Na3PrTm2S6 (C2/m) | DFT-r2SCAN | volume 23 A^3/atom